First-principles data

1. TaV2Ni6Mg3 (space group Cmmm, No. 65): BEEF-vdW theoretical E_gap 0.00 eV
2. Al2CrTeO8 (space group Cmmm, No. 65): hybrid DFT (HSE06) theoretical E_gap 2.06 eV
3. CuInSi2O6 (space group R3, No. 146), (0001) in-plane biaxial strain of -0.5%: DFT-PBEsol theoretical E_gap 0.30 eV
4. CsCl-type tin telluride, at a pressure of 8 GPa: HSEsol theoretical E_gap 0.00 eV [lab value: SnTe (phase not stated) at ambient pressure: band gap = 0.3 eV (4.2 K, direct, band order inverted at L)]
5. H2Mn2O3 (space group P-3m1, No. 164), in the unit cell of H2Zn2O3: MS-B86bl theoretical E_gap 0.23 eV
6. Hg2Zn2STe3 (space group Pmmm, No. 47), in the unit cell of Hg2Sn2STe3: GAM theoretical E_gap 0.00 eV
7. Nb2TaMo6 (space group C2/m, No. 12), ε_[100] = -4.5%, uniaxial: hybrid DFT (HSE06) theoretical E_gap 0.00 eV
8. W2ZrPd4Ge2Si2 (space group Immm, No. 71): WC theoretical E_gap 0.00 eV